DFT results

compound; case; functional; remark; IIR per cell (in-plane, x + y) [km/mol]
otherwise H-saturated Si(110) surface; band of the bend of SiH bonded to three Si (6 modes per cell) at the reacting site before the step SiHCl3(g) → SiHCl2* + Cl* (at two bonded surface atoms (bare Si and bare Si)), cell area 1.3 nm²; GGA-PBEsol; "not checked against measurements; rough, from few k-points"; 1600
α-cristobalite SiO2(101) with a single-silanol density of 4.9 nm⁻²; "band of the Si-O stretch of OH bonded to Si (mixed with the motion of the slab's own bonds; one mode per cell) at the reacting site after the step O-H* + Hf(OMe)4 → O-Hf(OMe)3* + MeOH, cell area 1.6 nm²"; GGA-PBEsol; "not checked against measurements; the product may have lower forms; rough, from few k-points"; 130
β-Si3N4(0001) covered with NH2 (6.0 nm⁻²) and NH (6.0 nm⁻²); "band of the umbrella of CH3 bonded to N (mixed with the antisymmetric deformation of CH3 bonded to N; 4 modes per cell) at the reacting site after the step N-H* + SiMe2(NMe2)2 → N-SiMe(NMe2)2* + CH4, cell area 1.5 nm²"; GGA-PBEsol; "not checked against measurements; the product may have lower forms; rough, from few k-points"; 4.3